Computed values

Within DFT-r2SCAN, a Si-site vacancy close to the interface of a HfO$_2$/SiO$_2$ bilayer on Si(001) (7.2 Å into the Si from interface 1, the upper (001) face of Si against SiO2, at a site bonded to 4 Si) (remark: one site in one model; a nearby site is lower; a lower state of another sort isn't counted; the same calculation in HSE06 missed its lab check) is found to have a (+1/0) charge transition level above the Si VBM of 0.09 eV.